{"compound": "single Pd adatom at a type-A step edge (square microfacet) of Hf(0001)", "method": "transition-state theory on PBEsol", "remark": "the same calculation in r2SCAN+rVV10 missed its lab check on barriers", "per-path rate constant for adatom hopping on the terrace at 25 °C [s⁻¹]": 1e+07, "per-path rate constant for adatom hopping on the terrace at 100 °C [s⁻¹]": 1.2e+08, "per-path rate constant for adatom hopping on the terrace at 250 °C [s⁻¹]": 2.1e+09, "per-path rate constant for adatom hopping on the terrace at 400 °C [s⁻¹]": 1e+10}
{"compound": "a single Zn adatom at a B step (with a triangular microfacet) of Ru(0001)", "method": "transition-state theory on RPBE with PBEsol's prefactor", "remark": "the same calculation in r2SCAN+rVV10 missed its lab check on barriers", "per-path rate constant for adatom hopping on the terrace at 25 °C [s⁻¹]": 8.2e+10}